Simulation summary

C14H10S5 (P-1) was studied in hybrid DFT (HSE06), where its calculated electronic band gap equals 3.00 eV.

Within r2SCAN+rVV10, RbNa2ScCl6 (C2) is found to have a calculated electronic band gap of 4.68 eV.

Within hybrid DFT (HSE06), NaZnVCl6 (P-31c) is found to have a calculated electronic band gap of 2.83 eV.

Within hybrid DFT (HSE06), CuSnTeO6 (C2/c) is found to have a calculated electronic band gap of 3.35 eV.

Within hybrid DFT (HSE06), C3H5F5O2S (P21/c) is found to have a calculated electronic band gap of 6.43 eV.

Within hybrid DFT (HSE06), AgAsO3 (C2/c) is found to have a calculated electronic band gap of 2.31 eV.

CuCd2InS4 (I-42m) was studied in hybrid DFT (HSE06), where its calculated electronic band gap equals 1.46 eV.

RbKNaCl3 (P21/m) was studied in hybrid DFT (HSE06), where its calculated electronic band gap equals 6.02 eV.

Within r2SCAN+rVV10, Y4AuPTe2 (P2/m) is found to have a calculated electronic band gap of 0.00 eV.

CaInF3 (R3m) was studied in DFT (r2SCAN), where its calculated electronic band gap equals 3.43 eV.

CmAtBr2 (C2/m) was studied in hybrid DFT (HSE06), where its calculated electronic band gap equals 3.85 eV.

Within r2SCAN+U, Cu2Fe3Sb(PO4)6 (P1) is found to have a calculated electronic band gap of 0.55 eV.

Within hybrid DFT (HSE06), NaGaBr4 (Pnma) is found to have a calculated electronic band gap of 4.78 eV.

Within DFT (r2SCAN), Cu4PtO5 (P2/m) is found to have a calculated electronic band gap of 0.00 eV.

Within hybrid DFT (HSE06), ordered RbSe1.25S0.75 (C2/m) is found to have a calculated electronic band gap of 0.00 eV.

AuAs3Te4 (I4/mmm) was studied in r2SCAN+rVV10, where its calculated electronic band gap equals 0.00 eV.